Computed values

| Compound | Symmetry | Case | Theory | Remark | Result |
|---|---|---|---|---|---|
| molybdenum | Im-3m | interstitial B paired with Ti substituting for Mo, cell with 108 lattice sites, defect–defect distance 2.23 Å, 2 bridging host atoms, B 5-fold coordinated to Mo | PBEsol on rescaled r2SCAN geometries | not checked against measurements; the interaction reaches far, so further shells and periodic images may matter | binding energy (positive if they attract) 0.008 eV |
| Cu | Fm-3m | Ti-F pair (Ti on Cu's site and F on Cu's site), 108-site supercell, 1.90 Å apart, on lattice sites 2.53 Å apart, sharing 4 host neighbours | r2SCAN | this method missed its lab check on indium's pairs in Cu and Ag | binding energy (positive if they attract) 0.798 eV |
| one Pb atom on free-standing monolayer 1T-PtSe2 with one Se vacancy in the upper face | - | - | HSE06+rVV10 on r2SCAN+rVV10 geometries | the same calculation in r2SCAN+rVV10 missed its lab check; may not be converged | binding energy (at its deepest site, against the free atom, positive if bound) 4.08 eV; energy relative to the free atom (at the transition state for passing through) -1.07 eV; energy relative to an adatom on the pristine sheet (at its deepest site) -2.53 eV; energy relative to an adatom on the pristine sheet (at the transition state for passing through) 0.49 eV |
| one Ga atom on free-standing monolayer 1T-ZrS2 with two S vacancies, one in each face and as close as they can be | - | - | HSE06+rVV10 on r2SCAN+rVV10 geometries | the same calculation in r2SCAN+rVV10 missed its lab check; the empty opening is metastable | binding energy (at its deepest site, against the free atom, positive if bound) 2.35 eV; energy relative to an adatom on the pristine sheet (at its deepest site) 0.07 eV |
| ruthenium | P6_3/mmc | interstitial C paired with Mn substituting for Ru, cell with 96 lattice sites, defect–defect distance 1.97 Å, 4 bridging host atoms, C 5-fold coordinated to Ru | PBEsol on rescaled r2SCAN geometries | not checked against measurements; the functionals find different magnetic states | binding energy (positive if they attract) 0.392 eV |
| rhodium metal | Fm-3m | interstitial O paired with Cl substituting for Rh, pair at 3.10 Å in a cell of 108 lattice sites, no bridging host atoms, 4 Rh in the first shell of O | PBEsol on rescaled r2SCAN geometries | not checked against measurements; the interaction reaches far, so further shells and periodic images may matter | binding energy (positive if they attract) 0.287 eV |
| one Pb adatom on free-standing monolayer 1H-MoS2 with one Mo replaced by Nb | - | - | HSE06+rVV10 on r2SCAN+rVV10 geometries | the same calculation in r2SCAN+rVV10 missed its lab check | binding energy (at its deepest site, against the free atom, positive if bound) 2.82 eV; energy relative to the free atom (at the transition state for passing through) 4.23 eV; energy relative to an adatom on the pristine sheet (at its deepest site) -1.72 eV; energy relative to an adatom on the pristine sheet (at the transition state for passing through) 5.34 eV |
| one H atom on free-standing monolayer h-BN with a four-atom hole (one N and its three neighbours) whose 6 rim atoms each carry one H | - | - | HSE06-D3(BJ) on r2SCAN+rVV10 geometries | barely checked against measurements | binding energy (at its deepest site, against the free atom, positive if bound) 0.03 eV; energy relative to ½ H2 (at its deepest site) 2.23 eV; energy relative to an adatom on the pristine sheet (at its deepest site) 0.00 eV |
| cobalt | Fm-3m | interstitial H paired with Mn substituting for Co, supercell with 108 lattice sites | RPBE on rescaled r2SCAN geometries | not checked against measurements | binding energy (of the most stable configuration found, positive if they attract) 0.063 eV |
| one P atom on free-standing h-BN monolayer with a four-atom pore (one N plus its three neighbours removed) lined by 6 substitutional O | - | - | HSE06-D3(BJ) on r2SCAN+rVV10 geometries | barely checked against measurements | binding energy (at its deepest site, against the free atom, positive if bound) 0.18 eV; energy relative to an adatom on the pristine sheet (at its deepest site) -0.01 eV |